compound & space group & functional & remark & result \\
\hline
HCl & P-6c2, #188 & r2SCAN+D4 & - & magnetic moment per atom 0.00 μB per atom \\
CaIn$_2$Te$_3$I$_2$ & P3m1, #156 & r2SCAN+rVV10 & - & magnetic moment per atom 0.00 μB per atom \\
Cs-Rb-Ag compound Cs$_3$RbAg$_4$ & Im-3m, #229 & r2SCAN+rVV10 & - & density 4.78 g cm⁻³; ΔE vs. competing phases 159 meV per atom; cohesion energy 1.82 eV/atom; Fermi-level density of states 0.04 per eV per atom \\
Hg2SiSBr3 & P-1 & the Bethe-Salpeter equation (on r2SCAN's bands) & - & Bethe-Salpeter binding energy E$_b$ of the first singlet exciton 0.330 eV; E(first bright exciton) − E(S$_1$) 0.000 meV; energy of the first non-dark singlet exciton relative to the lowest singlet 0.000 meV; singlet–triplet exchange splitting of the lowest exciton 647.4 meV \\
PdSeS & P2$_1$, #4 & r2SCAN+rVV10 & - & mode-averaged phonon linewidth normalized by frequency at 300 K in r2SCAN with van der Waals corrections 0.6 %; κ$_L$,max/κ$_L$,min (r2SCAN+vdW, 300 K) 8.1; cutoff MFP giving half of the total lattice thermal conductivity at 300 K by the BTE with the r2SCAN meta-GGA 83.7 nm; average lattice thermal conductivity κ$_L$ at 300 K without isotope scattering (Boltzmann transport equation, r2SCAN) 15.87 W/m-K; four-phonon (4ph) share of scattering among the phonons responsible for heat transport at 300 K from the Peierls–Boltzmann equation in r2SCAN 9 %; largest principal value of the lattice thermal conductivity tensor at 300 K from r²SCAN with van der Waals interactions 25.1 W/m-K \\
Ti$_3$Sn$_4$Ge$_2$F$_{24}$ & C2, #5 & rev-vdW-DF2 & - & magnetic moment per atom 0.00 μB per atom \\
Sn$_{12}$As$_2$P$_7$ & P-3m1, #164 & DFT-r2SCAN & - & avg. imaginary dielectric constant from band-to-band transitions (800–2500 nm) 30.2; spectrally averaged (700–1350 nm) volume-normalised absorption of a small nanosphere in water 2.1 μm² per μm³; spectrally averaged (400–700 nm) volume-normalised absorption of a small nanosphere in water 7.2 μm² per μm³ \\
Na2CuAs & Cmcm & r2SCAN+rVV10 & without LO-TO splitting & ω$_{max}$(Γ) 300 cm^-1 \\